TiVMo2O6 (R3); r2SCAN+U+rVV10; total magnetic moment per atom: 0.00 Bohr magnetons per atom
Cs₂Tc₃FeAs₄ (P4/nmm); r2SCAN meta-GGA; total magnetic moment per atom: 0.00 Bohr magnetons per atom
KEuI₃ (Cmcm); DFT (PBE); total magnetic moment per atom: 1.40 Bohr magnetons per atom
FeGe2 (Fm-3m); r2SCAN meta-GGA; total magnetic moment per atom: 0.00 Bohr magnetons per atom